[r²SCAN] zinc indium selenide (ZnIn2Se4) (Aem2) (remark: doubtful): directionally averaged hole effective mass (harmonic mean) = 0.310 mₑ
[GGA-PBEsol] Pd3Nb2Se8 (Pbam), -1% isotropic strain within the (001) plane (remark: doubtful): directionally averaged hole effective mass (harmonic mean) = 0.758 mₑ
[GGA-PBE] Al2BN3 (P3m1): directionally averaged hole effective mass (harmonic mean) = 0.827 mₑ
[PBE+D3(BJ)] W2S3Te (Imm2), -1.2% isotropic strain within the (010) plane: directionally averaged hole effective mass (harmonic mean) = 1.248 mₑ, energy relative to the unstrained structure = 4.523 meV per atom, ⟨σ_∥⟩ (tension positive) = -3.120 GPa
[GGA-PBE] 2H-silicon carbide, +1.2% isotropic strain within the (10-10) plane: directionally averaged hole effective mass (harmonic mean) = 0.670 mₑ; vs lab value: SiC (6H, P63mc): hole mass 1 m_e (p-type, Hall measurements)
[GGA-PBEsol] Pb2SnTiO6 (P4mm): directionally averaged hole effective mass (harmonic mean) = 0.577 mₑ, Hill shear modulus = 52.53 GPa, Young's modulus E in the Hill approximation = 137.7 GPa, total-energy difference E − E_Pmm2 = -8.80 meV per atom
[GLLB-SC] GaAl3P3As (Cm), -1% isotropic strain within the (001) plane: directionally averaged hole effective mass (harmonic mean) = 0.321 mₑ
[GGA-PBE] ScAlB2N4 (Pm) (remark: doubtful): directionally averaged hole effective mass (harmonic mean) = 1.311 mₑ
[GGA-PBE] KYHf2O6 (Fm-3m), lattice parameters set to KLaHf2O6 values (remark: doubtful): directionally averaged hole effective mass (harmonic mean) = 1.342 mₑ
[GGA-PBEsol] Al3Ga2P3As2 (R3m): directionally averaged hole effective mass (harmonic mean) = 0.230 mₑ
[GGA-PBE] KBBF (KBe2BO3F2) (R32), -1.5% biaxial strain in the (0001) plane (remark: doubtful): directionally averaged hole effective mass (harmonic mean) = 2.163 mₑ
[DFT-LDA] Mg3Zn2S5 (I4/mmm) (remark: doubtful): directionally averaged hole effective mass (harmonic mean) = 0.497 mₑ
[WC] strontium lanthanum gallate (SrLaGaO4) (I4mm), uniaxial strain ε = -1% along [110]: directionally averaged hole effective mass (harmonic mean) = 2.232 mₑ, energy relative to the unstrained structure = 0.805 meV per atom, σ_uniaxial (tensile > 0) = -1.978 GPa
[GGA-PBE] Ga4AlN5 (I-4m2), biaxially strained by +1.5% in the (100) plane, cell otherwise fixed: directionally averaged hole effective mass (harmonic mean) = 0.388 mₑ, energy relative to the unstrained structure = 6.639 meV per atom, ⟨σ_∥⟩ (tension positive) = 6.125 GPa
[GGA-PBEsol] MgInAlO4 (Imma), -1.5% biaxial strain in the (001) plane: directionally averaged hole effective mass (harmonic mean) = 1.467 mₑ, energy relative to the unstrained structure = 3.624 meV per atom, ⟨σ_∥⟩ (tension positive) = -3.311 GPa
[GGA-PBEsol] K5CuSb2 (R-3m) (remark: doubtful): directionally averaged hole effective mass (harmonic mean) = 1.042 mₑ
[GGA-PBEsol] Sr2HfTiO6 (Pmm2), -1.2% isotropic strain within the (001) plane (remark: doubtful): directionally averaged hole effective mass (harmonic mean) = 1.305 mₑ
[PBE+D3(BJ)] SnSiO4 (C2) (remark: doubtful): directionally averaged hole effective mass (harmonic mean) = 5.076 mₑ
[GGA-PBEsol] Pb3ZrTi2O9 (P4mm), +2% isotropic strain within the (001) plane: directionally averaged hole effective mass (harmonic mean) = 0.531 mₑ, energy relative to the unstrained structure = 5.869 meV per atom, ⟨σ_∥⟩ (tension positive) = 3.841 GPa
[GLLB-SC] Ge4S2SeTe (Pm), +2% isotropic strain within the (001) plane: directionally averaged hole effective mass (harmonic mean) = 0.460 mₑ
[r²SCAN+rVV10] In5Al3N8 (P3m1), lattice parameters set to Ga5Al3N8 values: directionally averaged hole effective mass (harmonic mean) = 0.706 mₑ
[AM05] matlockite-type BaFCl, uniaxial ε_[110] = +1%, ε_⊥ = 0: directionally averaged hole effective mass (harmonic mean) = 1.596 mₑ, energy relative to the unstrained structure = 0.305 meV per atom, σ_uniaxial (tensile > 0) = 0.646 GPa
[GGA-PBEsol] HfZr3O8 (Amm2), +0.5% isotropic strain within the (010) plane (remark: doubtful): directionally averaged hole effective mass (harmonic mean) = 1.203 mₑ
[DFT-LDA] W3MoS6Se2 (Imm2), biaxially strained by +2% in the (010) plane, cell otherwise fixed: directionally averaged hole effective mass (harmonic mean) = 0.649 mₑ, energy relative to the unstrained structure = 12.85 meV per atom, ⟨σ_∥⟩ (tension positive) = 5.589 GPa